DFT results

| Compound | Symmetry | System | Functional | Holes' deformation potential [eV] |
|---|---|---|---|---|
| Sc2S3 | Fddd | - | strained cells' levels (r2SCAN, without spin-orbit coupling) | 1.4 |
| LiTiRhSi | F-43m | temperature: 900, bands: hse06, carriers: holes, doping: 19 | strained cells' levels (r2SCAN, without spin-orbit coupling) | 1.7 |
| Cu2HgSiTe4 | I-4 | - | strained cells' levels (r2SCAN, without spin-orbit coupling) | 2.7 |
| YGeSbTe4 | Pnma | temperature: 900, bands: hse06, carriers: holes, doping: 19 | strained cells' levels (r2SCAN, without spin-orbit coupling) | 3.5 |
| YAgTe2 | P3m1 | temperature: 900, bands: hse06, carriers: holes, doping: 19 | strained cells' levels (r2SCAN, without spin-orbit coupling) | 2.1 |
| CuAu-type CuInS2 | - | - | strained cells' levels (r2SCAN, without spin-orbit coupling) | 1.5 |
| Mg3CdSb8 | C222 | temperature: 600, bands: hse06, carriers: holes, doping: 19 | strained cells' levels (r2SCAN, without spin-orbit coupling) | 1.5 |
| InGe2SbTe6 | R3 | temperature: 600, bands: hse06, carriers: holes, doping: 19 | strained cells' levels (r2SCAN, without spin-orbit coupling) | 2.1 |
| AuS | P21/c | temperature: 600, bands: hse06, carriers: holes, doping: 19 | strained cells' levels (r2SCAN, without spin-orbit coupling) | 3.1 |
| CuGaTeSe | Cc | temperature: 600, bands: hse06, carriers: holes, doping: 19 | strained cells' levels (r2SCAN, without spin-orbit coupling) | 2.2 |
| ZnTeO4 | P2/c | - | strained cells' levels (r2SCAN, without spin-orbit coupling) | 3.0 |
| PaCoSn | F-43m | temperature: 900, bands: hse06, carriers: holes, doping: 19 | strained cells' levels (r2SCAN, without spin-orbit coupling) | 0.5 |
| monoclinic Ga2Se3 | - | - | strained cells' levels (r2SCAN, without spin-orbit coupling) | 2.0 |
| La3Cu3Bi4 | I-43d | temperature: 900, bands: hse06, carriers: holes, doping: 19 | strained cells' levels (r2SCAN, without spin-orbit coupling) | 1.3 |
| Cu4WO5 | I-4 | temperature: 600, bands: hse06, carriers: holes, doping: 19 | strained cells' levels (r2SCAN, without spin-orbit coupling) | 1.9 |
| SnS | Ama2 | temperature: 600, bands: hse06, carriers: holes, doping: 19 | strained cells' levels (r2SCAN, without spin-orbit coupling) | 4.6 |
| ordered CdSb0.5As0.5 | Pca21 | temperature: 600, bands: hse06, carriers: holes, doping: 19 | strained cells' levels (r2SCAN, without spin-orbit coupling) | 1.7 |
| Y3AgCuAuTe6 | Cm | - | strained cells' levels (r2SCAN, without spin-orbit coupling) | 1.7 |
| Au3Sn5P6 | I-43m | temperature: 600, bands: hse06, carriers: holes, doping: 19 | strained cells' levels (r2SCAN, without spin-orbit coupling) | 3.3 |
| SnSb2Te4 | R-3m | temperature: 600, bands: hse06, carriers: holes, doping: 19 | strained cells' levels (r2SCAN, without spin-orbit coupling) | 5.9 |
| Si4TeS2 | Pmn21 | temperature: 900, bands: hse06, carriers: holes, doping: 19 | strained cells' levels (r2SCAN, without spin-orbit coupling) | 2.7 |
| PdSiSe | Pca21 | temperature: 900, bands: hse06, carriers: holes, doping: 19 | strained cells' levels (r2SCAN, without spin-orbit coupling) | 1.9 |
| InSbTeSe2 | R3m | temperature: 900, bands: hse06, carriers: holes, doping: 19 | strained cells' levels (r2SCAN, without spin-orbit coupling) | 2.6 |
| InTe | P63/mmc | temperature: 600, bands: hse06, carriers: holes, doping: 19 | strained cells' levels (r2SCAN, without spin-orbit coupling) | 2.5 |
| Zn2AuInTe4 | I-42m | temperature: 600, bands: hse06, carriers: holes, doping: 19 | strained cells' levels (r2SCAN, without spin-orbit coupling) | 2.3 |
| TaCoSi | F-43m | temperature: 300, bands: hse06, carriers: holes, doping: 19 | strained cells' levels (r2SCAN, without spin-orbit coupling) | 2.1 |
| Pb4AsP3 | P-1 | - | strained cells' levels (r2SCAN, without spin-orbit coupling) | 1.3 |
| KGaAs4 | Pnma | temperature: 900, bands: hse06, carriers: holes, doping: 19 | strained cells' levels (r2SCAN, without spin-orbit coupling) | 2.7 |
| Ag2MgGeTe4 | I-42m | temperature: 300, bands: hse06, carriers: holes, doping: 19 | strained cells' levels (r2SCAN, without spin-orbit coupling) | 2.0 |
| La3Cu3Bi2Sb2 | I213 | temperature: 300, bands: hse06, carriers: holes, doping: 19 | strained cells' levels (r2SCAN, without spin-orbit coupling) | 1.4 |
| CuAu3Ga2Al2Te8 | P-4 | temperature: 600, bands: hse06, carriers: holes, doping: 19 | strained cells' levels (r2SCAN, without spin-orbit coupling) | 2.0 |
| Cs2LiBi | P63/mmc | temperature: 600, bands: hse06, carriers: holes, doping: 19 | strained cells' levels (r2SCAN, without spin-orbit coupling) | 1.5 |